finite-field PBEsol predicts that those unreacted O-H bonds that were held in place (4 per cell) around the step O-H* + MoO2Cl2 → O-MoO2Cl* + HCl on hydroxylated bixbyite Y2O3(111), with 3.1 bridging OH per nm² (1.9 nm² cell) (remark: not checked against measurements; each bond is taken as a local mode) has a total IR intensity of their stretching modes before the reaction step (electric field normal to the surface) of 44 km/mol.
finite-field PBEsol gives those unreacted Si-H bonds that were held in place (9 per cell) around the step SiH3CH3(g) → SiH2CH3* + H* (at two bonded surface atoms (bare Si and bare Si)) on otherwise H-covered Si(110) (1.3 nm² cell) (remark: not checked against measurements; the product may have lower forms; each bond is taken as a local mode) a total IR int. of their str. modes (after step, out-of-plane E-field) of 56 km/mol.
finite-field PBEsol predicts that those unreacted N-H bonds that were held in place (23 per cell) around the step N-H* + SiCl4 → N-SiCl3* + HCl on β-Si3N4(0001) surface terminated with 6.0 NH2 and 6.0 NH per nm² (supercell cross-section 1.5 nm²) (remark: not checked against measurements; the product may have lower forms; each bond is taken as a local mode) has a total IR int. of their str. modes (after step, out-of-plane E-field) of 203 km/mol.
finite-field PBEsol gives those unreacted N-H bonds that were held in place (2 per cell) around the step N-H* + HfCl4 → N-HfCl3* + HCl on aminated monoclinic HfO2(001), with 3.8 bridging NH2 and 3.8 bridging OH per nm² (1.1 nm² cell) (remark: not checked against measurements; each bond is taken as a local mode) a total IR intensity of their stretching modes before the reaction step (electric field normal to the surface) of 4 km/mol.